GAM predicts that the (100) facet of orthorhombic FeSO$_4$ (ferrous sulfate) in Pmn2$_1$, #31 (11.9 Å slab) (remark: not the ground state) has an electron affinity of 4.88 eV. ωB97X gives a neutral missing Rb atom in triclinic RbCrI$_3$ in P$\bar{1}$, #2 (30-atom simulation cell) a net spin moment of the cell of 23 μB and a largest spin moment on one atom of 3.666 μB. PBEsol predicts that the (001) facet of orthorhombic HfPdSi in Pnma, #62 (11.3 Å slab) has a theoretical band gap of 0.00 eV. HSEsol gives monoclinic La$_6$SiP$_2$Se$_3$ in C2/m, #12 a density of states within about 0.4 eV of the Fermi level of 0.279 states/eV per atom. HSE06 gives Rh on the Pd site in monoclinic LaPd$_2$F$_8$ in C2/m, #12 (1 of 6 replaced) a net spin moment of the cell of 0.000 μB and a largest spin moment on one atom of 0.427 μB. r²SCAN+D3(BJ) gives Y substituting for Te (site 3 of 3) in α-As2Te3 in C2/m (1 in 18) (remark: doubtful) a substitution energy of -2.24 eV. r2SCAN gives a neutral Cd-on-Zn antisite (site 6 of 7) in trigonal CdZn$_7$S$_6$Se$_2$ in P3m1, #156 (48-atom cell, chemical potentials of the pure elements) a formation energy of 0.53 eV. LDA predicts that monoclinic Ba$_2$LuScAu$_2$Te$_6$ in C2/m, #12 (remark: doubtful: the gap is so narrow that the bands may be inverted) has a hole mass (harmonic mean over directions) of 0.224 m_e.